DFT results

1. ZnSe:I (F-43m, N_I = 6.9×10²⁰ cm⁻³, 3.12% of Se sites), periodic array of neutral dopants, at the undoped r2SCAN lattice, site symmetry -43m: DFT-r2SCAN (remark: not checked against measurements) mean nearest-neighbor distance of I 2.781 Å, displacement of I from the lattice site 0.00 Å, mean nearest-neighbor distance of the replaced atom in the undoped host 2.454 Å